First-principles data

Cd4AsSe2I (space group I-42m, tetragonal), substitutional Sb on the Se site (Sb_Se), site fraction 1/8
functional: hybrid DFT (HSE06)
remark: doubtful: it includes the strain energy of another functional's geometry
ΔE_sub: 2.43 eV

HfCo2Si2 (space group I4/mmm, tetragonal), substitutional Ir on the Co site (Ir_Co), site fraction 1/10
functional: DFT (PBEsol)
ΔE_sub: -0.05 eV

Mg2Ni3As (space group R-3m), Mn substituting for Ni, 1 in 12
functional: PET-OMat-S (machine-learned potential)
ΔE_sub: 0.60 eV

Ru2NiAg (space group Cmmm), In substituting for Ag, 1 in 9
functional: MS-PBEl
remark: doubtful: it includes the strain energy of another functional's geometry
ΔE_sub: -0.62 eV

FeSi-type RuSi (space group P213), Te substituting for Si, 1 in 16
functional: PET-OMat-S+D3(BJ) (machine-learned potential)
ΔE_sub: 2.50 eV

Nb5Si3 (pentaniobium trisilicide) (space group Fmmm, orthorhombic), substitutional As on the Si site (As_Si) (9-fold site), site fraction 1/12
functional: r2SCAN+SOC
remark: doubtful: it includes the strain energy of another functional's geometry
ΔE_sub: 0.53 eV

AlRh6V (space group P4/mmm, tetragonal), substitutional Cu on the Rh site (Cu_Rh) (site 2 of 2), site fraction 1/24
functional: hybrid DFT (HSE06)
ΔE_sub: 0.67 eV

LaMgNO (space group Pca21, orthorhombic), substitutional Sb on the Mg site (Sb_Mg), site fraction 1/8
functional: r2SCAN+D3(BJ)
ΔE_sub: 4.98 eV

Ni6Sc2B (space group Fm-3m, cubic), substitutional Al on the B site (Al_B), site fraction 1/4
functional: r2SCAN+SOC
remark: doubtful: it includes the strain energy of another functional's geometry
ΔE_sub: 1.36 eV

WSTe, substitutional Nb on the W site (Nb_W) (6-fold site) in a sheet, site fraction 1/12
functional: MACE-MPA-0 (machine-learned potential)
ΔE_sub: -1.35 eV

ZnSrSb2 (space group P4/nmm, tetragonal), substitutional K on the Sr site (K_Sr), site fraction 1/8
functional: optB88-vdW
remark: doubtful: it includes the strain energy of another functional's geometry
ΔE_sub: 1.29 eV

CuCNS (space group P63mc, hexagonal), substitutional In on the Cu site (In_Cu), site fraction 1/18
functional: GAM
remark: doubtful: it includes the strain energy of another functional's geometry
ΔE_sub: 0.45 eV

AuPt9Nb2 (space group P4/mmm, tetragonal), substitutional Ti on the Nb site (Ti_Nb), site fraction 1/8
functional: DFT (r2SCAN)
ΔE_sub: -0.90 eV

Zn6La2Ge3 (space group P-62m, hexagonal), substitutional Al on the Zn site (Al_Zn) (7-fold site), site fraction 1/18
functional: DFT (r2SCAN)
ΔE_sub: 0.28 eV

AlInSb2 (space group R3m, rhombohedral), substitutional Zn on the Al site (Zn_Al) (site 2 of 2), site fraction 1/8
functional: PET-OMat-S+D3(BJ) (machine-learned potential)
ΔE_sub: 0.28 eV

GaCo2Fe (space group Fm-3m, cubic), substitutional Cd on the Fe site (Cd_Fe), site fraction 1/8
functional: DFT (r2SCAN)
ΔE_sub: 2.51 eV

Ag3Te (space group Pm-3m), Au substituting for Ag, 1 in 24
functional: DFT (r2SCAN)
ΔE_sub: 0.14 eV

AuBiOSe (space group P21), Te substituting for Se (site 1 of 2), 1 in 8
functional: PET-OMat-S (machine-learned potential)
ΔE_sub: 0.31 eV

Nb3B4 (space group C2/m, monoclinic), substitutional In on the Nb site (In_Nb) (7-fold site), site fraction 1/15
functional: DFT (PBEsol)
ΔE_sub: 3.93 eV

Al6Fe (space group Cmcm, orthorhombic), substitutional Mn on the Fe site (Mn_Fe), site fraction 1/4
functional: optB86b-vdW
remark: doubtful: it includes the strain energy of another functional's geometry
ΔE_sub: 0.09 eV

InMg5 (space group C2/m, monoclinic), substitutional Zn on the Mg site (Zn_Mg) (site 3 of 3), site fraction 1/45
functional: DFT (LDA)
remark: doubtful: it includes the strain energy of another functional's geometry
ΔE_sub: 0.13 eV

Gd4Ca3O9 (space group R3, rhombohedral), substitutional In on the Ca site (In_Ca) (site 3 of 3), site fraction 1/6
functional: DFT (PBEsol)
ΔE_sub: 4.40 eV

MgMn2Pd5 (space group C2/m), Zn substituting for Pd (next to 2 Mg, 4 Mn and 6 Pd), 1 in 20
functional: hybrid DFT (HSE06)
remark: doubtful: it includes the strain energy of another functional's geometry
ΔE_sub: 0.56 eV

AgBiF4 (space group I41md), Pb substituting for Bi, 1 in 4
functional: AM05
remark: doubtful: it includes the strain energy of another functional's geometry
ΔE_sub: 0.93 eV

PtIrFeV (space group Pmmm, orthorhombic), substitutional Co on the Fe site (Co_Fe), site fraction 1/8
functional: DFT (PBEsol)
remark: doubtful
ΔE_sub: 0.18 eV

L12 Pt3Cr, substitutional Hf on the Cr site (Hf_Cr), site fraction 1/8
functional: DFT (r2SCAN)
ΔE_sub: -3.32 eV

BaSi2 (space group P6/mmm), W substituting for Si, 1 in 24
functional: DFT (r2SCAN)
remark: doubtful
ΔE_sub: 1.74 eV

tetragonal strontium titanium oxide (space group I4/mcm, tetragonal), substitutional Mg on the Ti site (Mg_Ti), site fraction 1/8
functional: DFT (PBEsol)
ΔE_sub: 6.11 eV

CrPt6In (space group P4/mmm), Cu substituting for Cr, 1 in 4
functional: DFT (PBEsol)
ΔE_sub: 0.49 eV

Ba2CuTeO6 (space group I4/mmm), Nb substituting for Te, 1 in 4
functional: DFT (PBEsol)
ΔE_sub: -5.06 eV

CsCl-type InPd, substitutional As on the In site (As_In), site fraction 1/16
functional: BEEF-vdW
remark: doubtful: it includes the strain energy of another functional's geometry
ΔE_sub: 0.47 eV

W2Nb3Ta3C4 (space group P3m1, trigonal), substitutional P on the C site (P_C) (next to 3 Nb and 3 W), site fraction 1/16
functional: r2SCAN+SOC
remark: doubtful: it includes the strain energy of another functional's geometry
ΔE_sub: 1.87 eV